ZnRhHfMg (space group F-43m) by r2SCAN -> ħω_p 5.04 eV, v<sub>F</sub>,rms 5.48 ×10⁵ m/s, product of resistivity and mean free path 10.7 ×10⁻¹⁶ Ω m²
Ta<sub>7</sub>BiO<sub>19</sub> (space group P6<sub>3</sub>22) by r2SCAN -> O 2p orbital occupancy per atom 4.9, band center ε_2p − E<sub>VBM</sub> of occupied O states -2.56 eV